Simulation summary

| crystal | symmetry | method | result |
|---|---|---|---|
| Gd₂Zr₂O₇ pyrochlore | - | DFT (r2SCAN) | mean Bader charge on gadolinium atoms 2.21 e; mean Bader charge on zirconium atoms 2.68 e; mean Bader charge on oxygen atoms -1.40 e |
| CeU₄CN₄ | R3̄m | DFT (r2SCAN) | mean Bader charge on cerium atoms 1.56 e; mean Bader charge on uranium atoms 1.82 e; mean Bader charge on carbon atoms -1.86 e; mean Bader charge on nitrogen atoms -1.74 e |
| TiTa2Cr | P4/mmm | DFT (r2SCAN) | mean Bader charge on titanium atoms 0.92 e; mean Bader charge on tantalum atoms -0.30 e; mean Bader charge on chromium atoms -0.33 e |
| Ca2Ni4GaGe3 | P-4m2 | DFT (r2SCAN) | mean Bader charge on calcium atoms 1.40 e; mean Bader charge on nickel atoms -0.45 e; mean Bader charge on gallium atoms 0.09 e; mean Bader charge on germanium atoms -0.36 e |
| C₁₆H₁₈Br₂N₂NiO₂S₄ | P1̄ | r2SCAN+rVV10 | mean Bader charge on bromine atoms -0.05 e |
| Cs₃Ca₂I₂Cl₅ | I4/mmm | r2SCAN+rVV10 | mean Bader charge on cesium atoms 0.85 e; mean Bader charge on calcium atoms 1.58 e; mean Bader charge on iodine atoms -0.78 e; mean Bader charge on chlorine atoms -0.83 e |
| SrRhPtGe₂ | I4̄m2 | DFT (r2SCAN) | mean Bader charge on strontium atoms 1.41 e; mean Bader charge on rhodium atoms -0.49 e; mean Bader charge on platinum atoms -0.93 e; mean Bader charge on germanium atoms 0.00 e |
| CaRu₂O₆ | P3̄1m | DFT (r2SCAN) | mean Bader charge on calcium atoms 1.67 e; mean Bader charge on ruthenium atoms 2.13 e; mean Bader charge on oxygen atoms -0.99 e |
| CaAu₅Zn₂ | Immm | DFT (r2SCAN) | mean Bader charge on calcium atoms 1.50 e; mean Bader charge on gold atoms -0.49 e; mean Bader charge on zinc atoms 0.48 e |
| defect chalcopyrite HgAl₂S₄ | - | DFT (r2SCAN) | mean Bader charge on mercury atoms 0.62 e; mean Bader charge on aluminum atoms 2.35 e; mean Bader charge on sulfur atoms -1.33 e |
| Cr₂RuN | R3m | DFT (r2SCAN) | mean Bader charge on chromium atoms 1.07 e; mean Bader charge on ruthenium atoms -0.61 e; mean Bader charge on nitrogen atoms -1.53 e |
| Hf₂RhZn | P4/mmm | DFT (r2SCAN) | mean Bader charge on hafnium atoms 1.40 e; mean Bader charge on rhodium atoms -1.74 e; mean Bader charge on zinc atoms -1.06 e |
| RbAtBr₂ | R3̄m | r2SCAN+rVV10 | mean Bader charge on rubidium atoms 0.86 e; mean Bader charge on astatine atoms 0.28 e; mean Bader charge on bromine atoms -0.57 e |
| SrVO₃ | P4/mbm | r2SCAN+U | mean Bader charge on strontium atoms 1.63 e; mean Bader charge on vanadium atoms 2.20 e; mean Bader charge on oxygen atoms -1.28 e |
| Au₅Sb₃ | P4/mmm | DFT (r2SCAN) | mean Bader charge on gold atoms -0.27 e; mean Bader charge on antimony atoms 0.46 e |
| Fr2USe4 | I4/mmm | r2SCAN+rVV10 | mean Bader charge on francium atoms 0.81 e; mean Bader charge on uranium atoms 1.97 e; mean Bader charge on selenium atoms -0.90 e |
| Ba₃Pd₂Sb₄ | C2/m | r2SCAN+rVV10 | mean Bader charge on barium atoms 1.25 e; mean Bader charge on palladium atoms -0.66 e; mean Bader charge on antimony atoms -0.61 e |
| Ta₄MoSe₉S | R3m | r2SCAN+rVV10 | mean Bader charge on tantalum atoms 1.66 e; mean Bader charge on molybdenum atoms 1.10 e; mean Bader charge on selenium atoms -0.75 e; mean Bader charge on sulfur atoms -0.98 e |
| FrYSe2 | R-3m | r2SCAN+rVV10 | mean Bader charge on francium atoms 0.78 e; mean Bader charge on yttrium atoms 1.98 e; mean Bader charge on selenium atoms -1.38 e |
| CsCl-type LuAu | - | DFT (r2SCAN) | mean Bader charge on lutetium atoms 1.69 e; mean Bader charge on gold atoms -1.69 e |
| Cr₄Mn₅Al | P4/mmm | DFT (r2SCAN) | mean Bader charge on chromium atoms 0.15 e; mean Bader charge on manganese atoms -0.18 e; mean Bader charge on aluminum atoms 0.29 e |
| NaAg₂PtBr₈ | P2/m | r2SCAN+rVV10 | mean Bader charge on sodium atoms 0.87 e; mean Bader charge on silver atoms 0.58 e; mean Bader charge on platinum atoms 0.66 e; mean Bader charge on bromine atoms -0.34 e |
| LaPd6Sn | P4/mmm | DFT (r2SCAN) | mean Bader charge on lanthanum atoms 1.47 e; mean Bader charge on palladium atoms -0.39 e; mean Bader charge on tin atoms 0.87 e |
| La₄PtS₇ | C2/m | DFT (r2SCAN) | mean Bader charge on lanthanum atoms 1.93 e; mean Bader charge on platinum atoms 0.19 e; mean Bader charge on sulfur atoms -1.13 e |
| Y₄Ru₇Ge₆ | Im3̄m | DFT (r2SCAN) | mean Bader charge on yttrium atoms 1.71 e; mean Bader charge on ruthenium atoms -0.62 e; mean Bader charge on germanium atoms -0.42 e |
| Nd₁₂C₆I₁₇ | C2/c | r2SCAN+rVV10 | mean Bader charge on neodymium atoms 1.67 e; mean Bader charge on carbon atoms -1.38 e; mean Bader charge on iodine atoms -0.69 e |
| C17H11ClO2 | P21 | r2SCAN+rVV10 | mean Bader charge on carbon atoms 0.10 e; mean Bader charge on hydrogen atoms 0.08 e; mean Bader charge on oxygen atoms -1.16 e; mean Bader charge on chlorine atoms -0.21 e |
| AuInS | P2₁/c | DFT (r2SCAN) | mean Bader charge on gold atoms -0.27 e; mean Bader charge on indium atoms 1.03 e; mean Bader charge on sulfur atoms -0.76 e |
| Zr8Co2Ni | C2/m | DFT (r2SCAN) | mean Bader charge on zirconium atoms 0.80 e; mean Bader charge on cobalt atoms -2.16 e; mean Bader charge on nickel atoms -2.01 e |
| CaIr(BO₃)₂ | R3̄ | DFT (r2SCAN) | mean Bader charge on calcium atoms 1.66 e; mean Bader charge on iridium atoms 1.90 e; mean Bader charge on boron atoms 2.41 e; mean Bader charge on oxygen atoms -1.40 e |
| Sc3RuPt2 | P-3m1 | DFT (r2SCAN) | mean Bader charge on scandium atoms 1.62 e; mean Bader charge on ruthenium atoms -1.29 e; mean Bader charge on platinum atoms -1.79 e |
| ScMg₃Cu₈ | P3m1 | DFT (r2SCAN) | mean Bader charge on scandium atoms 1.52 e; mean Bader charge on magnesium atoms 1.56 e; mean Bader charge on copper atoms -0.77 e |